* TaNb3C4 (space group Cmmm), (201) surface, sites: 1: RPA, on RPBE's structures hydrogen adsorption energy in the random phase approximation 0.14 eV
* ThPd3 (space group P6_3/mmc), (0001) surface plane: RPA, on RPBE's structures hydrogen adsorption energy in the random phase approximation -0.59 eV, CO adsorption energy (RPA) -0.60 eV, RPA relative adsorption energy E_ad(H) − E_ad(CO) 0.01 eV
* Ti2CN (space group R-3m), (10-14) surface plane, sites: 1: RPA, on RPBE's structures hydrogen adsorption energy in the random phase approximation 0.20 eV
* Pd2Cd3In2 (space group Ibam), (110) surface, sites: 1: RPA, on RPBE's structures (remark: relaxed again to a volume 8% larger than its try's) hydrogen adsorption energy in the random phase approximation 0.25 eV, CO adsorption energy (RPA) -0.50 eV, RPA relative adsorption energy E_ad(H) − E_ad(CO) 0.75 eV
* Ni3In2Sn (space group P6/mmm), (0001) surface plane, sites: 1: RPA, on RPBE's structures hydrogen adsorption energy in the random phase approximation -0.65 eV, chlorine adsorption energy in the random phase approximation -1.02 eV, adsorption energy difference (H minus Cl) in the random phase approximation 0.37 eV
* β-PdZn (space group P4/mmm), (101) surface plane, sites: 1: RPA, on RPBE's structures hydrogen adsorption energy in the random phase approximation -0.20 eV, CO adsorption energy (RPA) -0.63 eV, RPA relative adsorption energy E_ad(H) − E_ad(CO) 0.43 eV
* TiGaAl2 (space group I4/mmm), (112) surface plane, sites: 1: RPA, on RPBE's structures hydrogen adsorption energy in the random phase approximation -0.30 eV, nitrogen adsorption energy in the random phase approximation -1.22 eV, adsorption energy difference (H minus N) in the random phase approximation 0.92 eV
* NiIrGe2 (space group P2_1/c), (010) surface plane, sites: 2: RPA, on RPBE's structures hydrogen adsorption energy in the random phase approximation -0.30 eV
* MgNiSi (space group P4/nmm), (001) surface plane, sites: 2: RPA, on RPBE's structures hydrogen adsorption energy in the random phase approximation -0.29 eV, CO adsorption energy (RPA) -0.36 eV, RPA relative adsorption energy E_ad(H) − E_ad(CO) 0.07 eV
* L12 TiAl3 (space group Pm-3m), (111) surface, sites: 1: RPA, on RPBE's structures hydrogen adsorption energy in the random phase approximation -0.15 eV, nitrogen adsorption energy in the random phase approximation -0.97 eV, adsorption energy difference (H minus N) in the random phase approximation 0.83 eV
* Zr3Sn (space group Cmcm), (010) surface plane, sites: 1: RPA, on RPBE's structures hydrogen adsorption energy in the random phase approximation 0.18 eV
* TiVC2 (space group R-3m), (10-14) surface plane, sites: 1: RPA, on RPBE's structures hydrogen adsorption energy in the random phase approximation 0.00 eV, sulfur adsorption energy in the random phase approximation -0.81 eV, adsorption energy difference (H minus S) in the random phase approximation 0.81 eV
* PtPb (space group P63/mmc), (11-20) surface: RPA, on RPBE's structures hydrogen adsorption energy in the random phase approximation -0.39 eV, CO adsorption energy (RPA) -0.82 eV, RPA relative adsorption energy E_ad(H) − E_ad(CO) 0.43 eV
* PtCu2Zn (space group P4/mmm), (111) surface plane, sites: 2: RPA, on RPBE's structures hydrogen adsorption energy in the random phase approximation -0.52 eV
* CaLaPd2Sb (space group Imm2), (112) surface plane, sites: 2: RPA, on RPBE's structures hydrogen adsorption energy in the random phase approximation -0.40 eV, CO adsorption energy (RPA) -0.59 eV, RPA relative adsorption energy E_ad(H) − E_ad(CO) 0.19 eV
* IrO2 (space group P-3m1), (0001) surface, sites: 1: RPA, on RPBE's structures hydrogen adsorption energy in the random phase approximation -0.57 eV, CH3 adsorption energy (RPA) 0.19 eV, RPA relative adsorption energy E_ad(H) − E_ad(CH3) -0.76 eV
* Rh2InGa (space group Fm-3m), (110) surface, sites: 1: RPA, on RPBE's structures hydrogen adsorption energy in the random phase approximation -0.29 eV
* NiPtSi2 (space group P21/m), (11-1) surface, sites: 2: RPA, on RPBE's structures hydrogen adsorption energy in the random phase approximation -0.43 eV
* NiPtSi (space group P4/nmm), (001) surface plane, sites: 1: RPA, on RPBE's structures hydrogen adsorption energy in the random phase approximation -0.23 eV
* HfOs2Al2 (space group I4/mmm), (001) surface, sites: 1: the study of adsorption in the RPA (on RPBE's orbitals and r²SCAN's structures) hydrogen adsorption energy in the random phase approximation -0.42 eV
* rutile ruthenium dioxide, (110) surface plane, sites: 1: RPA, on RPBE's structures hydrogen adsorption energy in the random phase approximation -1.22 eV